DFT results

Pt$_3$Tl$_2$ (P6$_3$/mmc, No. 194), cell and coordinates from the r²SCAN meta-GGA; PBEsol; average carrier speed at the Fermi level: 5.24 ×10⁵ m/s
gaseous InFBr2, name: dibromofluoroindium; ωB97M-V//ωB97X-D3(BJ); In 5s character of the added electron's orbital in the geometry-optimised anion: 41 %; Br 4p character of the added electron's orbital in the geometry-optimised anion: 28 %; In 5p character of the added electron's orbital in the geometry-optimised anion: 19 %; F 2p character of the added electron's orbital in the geometry-optimised anion: 6 %; proportion of the additional electron's orbital in the relaxed negative ion not described by the free atoms' occupied shells: 7 %; root-mean-square (RMS) radius of the orbital occupied by the extra electron in the geometry-optimized anion: 2.2 angstrom
MgAg$_2$In (Fm$\bar{3}$m, No. 225); r²SCAN (remark: the lattice has imaginary phonons at 295 K in one or more functionals); cell parameter a: 6.6918 angstrom
bare TiN(100), reaction Ru(chd)(CO)3 → Ru(chd)(CO)2* + CO* (Ru(chd)(CO)3 = tricarbonyl(1,3-cyclohexadiene)ruthenium) at a full inhibitor layer of butanethiol (bound by BuSH → C4H9S* + ½ H2; 5.6 per nm²), 1.78 nm² cell, gas at 10 Pa; transition-state theory on r2SCAN+rVV10 (remark: not checked against measurements; from a constrained structure, not a true saddle; its electronic state is in doubt; the reference layer relaxed to a lower form; with estimated vibrations); log10 of the prefactor of the reaction from the adsorbed state in s⁻¹ at 250 °C: 11.3; log10 of the forward rate constant from the adsorbed state (s⁻¹) at 250 °C: -53.7
Al (Fm$\bar{3}$m, No. 225), migration of the Mg$_{\mathrm{Al}}$–Va$_{\mathrm{Al}}$ pair, path: the lowest for long-range travel; RPBE (remark: a rival form or path lies close; the same calculation in PBEsol missed its lab check); volume of migration, defined as +∂E$_m$/∂p: 3.4 Å^3; lowest slope of migration energy vs. tensile biaxial strain in the (111) plane among hop orientations: -19 meV/%; dE_m/dε for in-plane biaxial strain, (111) plane (ε > 0 in tension, max. over orientations): -16 meV/%; min. dE_m/dε over orientations (uniaxial stress ∥ [100], tensile ε > 0): -46 meV/%; largest (most positive) strain coefficient of the migration energy among orientations, under uniaxial tension along [100]: 18 meV/%
Ru single atom on freestanding 1H-MoS$_2$ (monolayer) with a 21.8° tilt grain boundary of 5-7 dislocation cores and S-S bonds, transition state for permeation through the layer; r2SCAN+rVV10; ΔE$_{def}$(sheet): 1.68 eV
the gas-phase reaction SnH2F2 → SnHF2 + H; r2SCAN-D4//PBE0-D3(BJ); reaction enthalpy for bond cleavage at 298 K: 290.7 kJ mol⁻¹
isolated neutral Li–Ne atom pair, for the lowest-energy unrestricted determinant found; scalar-relativistic r2SCAN; 2M_S at R = 0.05 Å: 1; 2M_S at R = 0.07 Å: 1; 2M_S at R = 0.1 Å: 1; 2M_S at R = 0.125 Å: 1; 2M_S at R = 0.15 Å: 1; 2M_S at R = 0.2 Å: 1
ligand loss from Mo(CH$_3$C(CH$_2$)(CH$_3$)N)((CH$_3$)$_3$CN)* to give Mo((CH$_3$)$_3$CN)* and CH$_3$C(CH$_2$)(CH$_3$)N* on Mo(321); harmonic transition-state theory on r2SCAN+rVV10//rev-vdW-DF2 (remark: the same calculation in rev-vdW-DF2 missed its lab check on barriers); log10 of the rate constant of the forward reaction in s⁻¹ at 200 °C: -2.9; log10 of the rate constant of the forward reaction in s⁻¹ at 300 °C: -0.1; log10 of the rate constant of the forward reaction in s⁻¹ at 400 °C: 1.8; base-10 logarithm of the per-site reverse rate constant in s⁻¹ at 300 °C and unit coverages: 2.1
Cl-precovered Rh(111) (6.0 Cl per nm²) with adsorbed CH$_2$OH, surface cell area 1.01 nm²; rev-vdW-DF2; nearest-neighbour C_ads–Rh_surf distance: 2.08 angstrom; nearest-neighbour O_ads–Rh_surf distance: 2.17 angstrom; length of the C–H bond in the adsorbed state: 1.10 angstrom; length of the C–O bond in the adsorbed state: 1.44 angstrom; length of the O–H bond in the adsorbed state: 1.00 angstrom
amorphous In-Ga oxide (In:Ga = 2:1), defect-free, quenched sample 2; r2SCAN ΔSCF (remark: such values missed their lab check; a learned potential made the glass); avg. O 1s − In 3d BE separation shift (sample minus In$_2$O$_3$ crystal): -0.02 eV; Δ(ΔBE) vs. crystalline β-Ga$_2$O$_3$ (mean O 1s BE minus mean Ga 2p BE): -0.40 eV
bond scission in a free GeCl$_3$(NiPr$_2$) molecule to form GeCl$_3$ and NiPr$_2$; ωB97M-V//ωB97X-D3(BJ) (remark: not checked against measurements); bond strength (BDE, 0 K): 3.03 eV